Calculated properties

NaAlSe2 (I-42d) | PBEsol | hole effective mass (harmonic mean over directions): 0.549 m_e | C11: 66.49 GPa | C12: 24.83 GPa | C13: 26.33 GPa | C33: 23.97 GPa
Ga2GeN (P63/mmc) | MACE-MPA-0 (machine-learned potential) | E_form: 0.14 eV per atom
Sc6TeSe4 (C2/m) | PBEsol (remark: without LO-TO splitting) | highest-frequency Γ mode without LO–TO splitting: 280 cm⁻¹
BaSi4O9 (C2) | PBEsol (remark: doubtful) | hole effective mass (harmonic mean over directions): 2.083 m_e